Ge₃Si in P3m1, trigonal (-4.5% (0001) biaxial strain, out-of-plane dimension fixed) was studied in GGA-PBE, where its avg. NN distance rNN equals 2.371 Å, its d_min(Ge–first shell) equals 2.358 Å and its maximum distance from Ge to its first-shell neighbors equals 2.449 Å.